Simulation summary

[ωB97M-V/C-PCM//B3LYP-D4 with no outer waters] the aqueous equilibrium [SiO(OH)3]⁻ + C2H6O2 ⇌ [SiO(C2H5O2)(OH)2]⁻ + H2O, ligand, in any protonation state: ethylene glycol (remark: not checked against measurements, and ωB97M-V/SMD's mean absolute error on binding constants is 8.1 log units): log10 of the equilibrium constant at 25 °C = 1.5